joint HF–H3PO4 attack on the Si-O bond of Si(OH)F2-OH in water, associative reaction path, 1 M etchant as a preformed complex, 3 added explicit waters
functional: PBE0-D3(BJ)/SMD//B3LYP-D4
remark: this method missed its lab check; a structure keeps a stray imaginary mode
Gibbs free energy change from the isolated reactants to transition state 3 (silicon–oxygen bond scission) at 25 °C: 26.9 kJ/mol

aqueous SiF3-OSi(OH)3 + H3PO4 + H3O⁺ reaction (Si–O cleavage, SiO2 cluster model), associative reaction path, 1 M etchant as a preformed complex, 3 added explicit waters
functional: r2SCAN-D4/SMD//B3LYP-D4
remark: this method missed its lab check; in ωB97M-V/SMD it lies below a neighboring minimum, so is no barrier from that side; a structure keeps a stray imaginary mode; the vibrations don't confirm a saddle
free energy of the third activated complex (H transfer) relative to the sum of the individual reactant free energies at 25 °C: 37.3 kJ/mol

the aqueous cleavage of the Si-O bond of Si(OSiH3)(OH)2-OSiH3 (a cluster model of SiO2) by water, 4 further explicit waters, in pure water, associative path
functional: ωB97M-V/SMD//B3LYP-D4
remark: this method missed its lab check; in ωB97M-V/SMD it lies below a neighboring minimum, so is no barrier from that side
free energy of the third activated complex (H transfer) relative to the sum of the individual reactant free energies at 25 °C: 75.1 kJ/mol

aqueous cleavage of the Ge-S bond of Ge(OH)3-SGeH3 (a cluster model of sulfur-passivated germanium) by HF, associative pathway, 3 additional explicit waters, etchant concentration 1 mol/L
functional: ωB97M-V/C-PCM//B3LYP-D4
remark: this method missed its lab check; no saddle was found, so a constrained structure stands in for it
Gibbs free energy change from the isolated reactants to transition state 3 (germanium–sulfur bond scission) at 25 °C: 52.7 kJ/mol

aqueous reaction Si(NH2)2(OH)-NHSiH3 + F⁻ (Si–N cleavage, SiN_x cluster model), associative path, 1 extra explicit water, 1 M etchant
functional: r2SCAN-D4/SMD//B3LYP-D4
remark: this method missed its lab check; in ωB97M-V/SMD it lies below a neighboring minimum, so is no barrier from that side; with so few waters the separated reactants lie too high, so the etchant seems too reactive
relative Gibbs energy of TS3 (Si-N scission and H transfer, 25 °C, separated reactants = 0): 35.0 kJ/mol

wet-etch step in which aqueous OH⁻ breaks the Ge-O bond of the SiGe oxide model Ge(OH)2F-OSiH3, associative pathway, 3 additional explicit waters, etchant concentration 1 mol/L
functional: r2SCAN-D4/SMD//B3LYP-D4
remark: this method missed its lab check; in ωB97M-V/SMD it lies below a neighboring minimum, so is no barrier from that side
TS3 Gibbs energy vs. free reactants (2 H transfers, 25 °C): -20.3 kJ/mol

Si-O bond cleavage of cluster Si(CH2CH2CF3)(OH)2-OSiH3 (modelling a low-k film or a silane monolayer) by aqueous HF with H3O⁺, associative reaction path, 1 M etchant as a preformed complex, 3 added explicit waters
functional: ωB97M-V/SMD//B3LYP-D4
remark: this method missed its lab check; in ωB97M-V/SMD it lies below a neighboring minimum, so is no barrier from that side
free energy of the third activated complex (H transfer) relative to the sum of the individual reactant free energies at 25 °C: 44.8 kJ/mol

Si-Si bond-breaking attack of HF2⁻(aq) on the Si(SiH3)F2-SiH3 cluster model of silicon, associative path, 1 extra explicit water, 1 M etchant
functional: ωB97M-V/SMD//B3LYP-D4
remark: this method missed its lab check; in ωB97M-V/SMD it lies below a neighboring minimum, so is no barrier from that side; with so few waters the separated reactants lie too high, so the etchant seems too reactive
free energy of TS3 with respect to the isolated reactants at 25 °C for Si–F bond formation with 2 hydrogen transfers: 44.1 kJ/mol

the aqueous cleavage of the Ta-N bond of TaO(OH)2-NHTaO(OH)2 (a cluster model of the oxidised surface of a nitride of Ta) by HO2⁻ (keeping its O-O bond), 3 further explicit waters, etchant at 1 mol/L, a path on which the metal first binds the new group
functional: ωB97M-V/C-PCM//B3LYP-D4
remark: this method missed its lab check; in ωB97M-V/SMD it lies below a neighboring minimum, so is no barrier from that side; includes the metal's uptake of water; the metal may hold too few waters; forms with a further bridge, which can be much lower, were left out
free energy of the third activated complex (H transfer) relative to the sum of the individual reactant free energies at 25 °C: -252.0 kJ/mol

the aqueous cleavage of the Si-C bond of Si(OH)3-CH3 (a cluster model of a low-k organosilicate) by acid hydrolysis with H3O⁺, 6 further explicit waters, etchant at 1 mol/L, dissociative path
functional: r2SCAN-D4/SMD//B3LYP-D4
remark: this method missed its lab check; no saddle was found, so a constrained structure stands in for it; probably too high, as the hydronium must stay beside the bond
free energy of TS3 with respect to the isolated reactants at 25 °C for Si–O bond formation with 3 hydrogen transfers: 129.6 kJ/mol

aqueous Si-O bond rupture in the Si(NH2)3-OSiH3 cluster model of Si oxynitride with H2PO4⁻ as the etching species, associative pathway, 3 additional explicit waters, etchant concentration 1 mol/L
functional: ωB97M-V/C-PCM//B3LYP-D4
remark: this method missed its lab check; in ωB97M-V/SMD it lies below a neighboring minimum, so is no barrier from that side
free energy of the third activated complex (H transfer) relative to the sum of the individual reactant free energies at 25 °C: 33.6 kJ/mol